* AlCl3 on clean W(110), associative (non-dissociative) adsorption at 0.88 nm⁻²: rev-vdW-DF2 (remark: at best metastable, as a reacted form is lower in r2SCAN+rVV10) shortest bond from adsorbate Al to surface W 2.69 Å
* V_Al–O_N at the 180° (10-10) DW in w-AlN, zigzag IDB*, q = -2, defect sites (0.333, 0.667, 0) and (-0.333, 0.333, 0) in the nonpolar parent cell, 1 defect per 93 Å²: r2SCAN+rVV10 shortest bond of O (at its best place at the wall) 1.80 Å, Bader charge of O (at its best place at the wall) -1.76 e, shortest bond of O (in its preferred domain) 1.80 Å, Bader charge of O (in its preferred domain) -1.75 e
* Fe on W's site beside a vacancy of Se in free-standing monolayer 2H-WSe2: rev-vdW-DF2 (remark: such values missed their lab check) transition level above valence band (-1/-2) 2.42 eV, transition level below conduction band (-1/-2) -0.82 eV, transition level relative to the vacuum level (-1/-2) -2.89 eV
* cleavage of adsorbed CH2CHC into adsorbed CHCHC and H on Al3Ti(110): non-spin-polarized r2SCAN+rVV10//rev-vdW-DF2 in VASP (remark: the same calculation in rev-vdW-DF2 missed its lab check; these minima needn't be the lowest) forward barrier from the local minimum just before the transition state 0.896 eV, reverse barrier from the local minimum just after the transition state 1.138 eV
* vacant O site in amorphous Ga–Zn oxide (Ga:Zn = 1:2), average over sites: HSE06 (relaxed in HSE06) (remark: a learned potential made the glass; probably too shallow; leaves out levels buried in the valence band, so may be too shallow) filled Kohn-Sham defect level relative to the conduction band minimum (charge 0) -1.86 eV
* m-HfO2 (010) slab in vacuum (P21/c, 6 cation layers), pristine surfaces, ε_biaxial = -3%: PBEsol on r2SCAN+rVV10 geometries (remark: not checked against measurements) surface energy (mean of both faces, relative to the equally strained crystal) 1.49 J/m², energy relative to the bulk monoclinic (P21/c) phase without strain 439.5 meV per cation, energy of the equally strained crystal that it was cut from relative to the bulk monoclinic (P21/c) phase without strain 55.6 meV per cation, magnitude of the difference between its faces' vacuum levels 0.00 eV
* Mo(C6H6) adsorbed on the Mo(111) surface: optB88-vdW//rev-vdW-DF2 (remark: the same calculation in rev-vdW-DF2 missed its lab check) formation energy (against Mo(s), CH4(g) and H2(g)) 4.19 eV
* hydrolytic cleavage of the silicon–carbon bond of the low-k organosilicate model compound SiF3-CH3 by H3O⁺ in aqueous acid, 1 further explicit water, etchant at 1 mol/L, associative path: ωB97M-V/SMD//B3LYP-D4 (remark: this method missed its lab check; a structure keeps a stray imaginary mode; with so few waters the separated reactants lie too high, so the etchant seems too reactive) Gibbs energy of the product complex relative to the separated reactants (25 °C) -8.8 kJ/mol
* monolayer of MoS2, one impact of a neutral 25 eV Xe atom, incident along the normal, on a line that passes 1.44 Å from S at the top and 1.89 Å from S at the top, slab at 0 K: r2SCAN molecular dynamics (remark: one trajectory, not a mean) greatest depth of the Xe (below the host's highest atom, negative above it) -0.10 Å, closest approach of the projectile to any Mo atom 2.56 Å, closest approach of the projectile to any S atom 2.23 Å, greatest recoil energy of any of the slab's S atoms 1.53 eV, greatest recoil energy of any of the slab's Mo atoms 2.81 eV
* SiMe3(OMe) adsorbed on bare C54-TiSi2(001), associative (non-dissociative) adsorption at 0.64 nm⁻²: r2SCAN+rVV10 (remark: the thin slab distorts; the surface is metastable, as it has a lower form; at best metastable, as a reacted form is lower in r2SCAN+rVV10; a bond of the surface opens) shortest bond from adsorbate O to surface Ti 2.16 Å, largest change in Si-O bond length on adsorption 0.068 Å, largest change in C-O bond length on adsorption 0.043 Å, largest change in Si-C bond length on adsorption -0.012 Å
* Cu [Fm-3m], in uniaxial strain normal to (110), lateral lattice held: DFT (r2SCAN) (remark: past the first instability in r2SCAN) strain energy (at 33% tensile strain) 400.1 meV/atom, strain energy (at 36% tensile strain) 447.7 meV/atom, strain energy (at 39% tensile strain) 495.6 meV/atom, strain energy (at 42% tensile strain) 543.3 meV/atom, strain energy (at 45% tensile strain) 591.2 meV/atom, strain energy (at 48% tensile strain) 639.0 meV/atom
* pseudomorphic Cu overlayer on V(110): DFT (PBEsol) (remark: the same calculation in r2SCAN+rVV10 missed its lab check on wetting) energy per atom to add monolayer 1 from the unstrained bulk metal (negative if it wets) -0.24 eV, energy per atom to add monolayer 2 from the unstrained bulk metal -0.01 eV, energy per atom to add monolayer 3 from the unstrained bulk metal 0.10 eV, change in surface energy from the first monolayer, against the bulk metal -0.62 J/m², binding energy per atom of the first monolayer against free atoms (positive if bound) 4.31 eV, energy per atom to bury the first monolayer under the substrate's top layer 0.76 eV
* SiC (polytype 3C, space group F-43m, dopant As, C-site dopant occupancy 6.25%, concentration 3.0×10²¹ cm⁻³), without spin-orbit coupling, periodic arrangement of neutral dopant atoms, undoped bulk r2SCAN cell dimensions: TASK on r2SCAN geometries (remark: not checked against measurements) dopant scattering potential for electrons (rms matrix element times cell volume, between states 1.44 Å⁻¹ apart and 0.00 eV from the band edge) 110 eV Å³
* a free-standing (011) film of 3 cation layers cut from antipolar orthorhombic (Pbca) Hf0.5Zr0.5O2, indexed on a 10.0 × 5.2 × 5.1 Å cell, Hf and Zr in alternate planes, bare: r2SCAN on r2SCAN+rVV10 geometries (remark: not checked against measurements; the film left that phase as it relaxed, and what it became depends on the search) excess energy per surface area (mean of both faces, relative to the crystal) 1.487 J/m², energy relative to the bulk monoclinic (P21/c) phase 1170.2 meV per cation, magnitude of the difference between its faces' vacuum levels 0.64 eV
* gaseous SiMe3(OtBu), name: (tert-butoxy)trimethylsilane: binary-encounter-Bethe (BEB) theory on Hartree-Fock orbitals with an ωB97M-V threshold (remark: not checked against measurements) peak total electron-impact ionization cross section 23.3 Å², electron energy at the peak of the ionization cross section 76 eV
* hcp Re [P63/mmc], r2SCAN structure: LAK + Boltzmann transport with a constant mean free path (remark: the same calculation in r2SCAN missed its lab check; the lattice has imaginary phonons at 295 K in one or more functionals) ordinary weak-field Hall coefficient at 295 K (negative if electron-like) (field along a) 0.185 ×10⁻¹⁰ m³/C, ordinary weak-field Hall coefficient at 295 K (negative if electron-like) (field along c) 1.19 ×10⁻¹⁰ m³/C, ordinary weak-field Hall coefficient at 295 K (negative if electron-like) (averaged over directions) 0.519 ×10⁻¹⁰ m³/C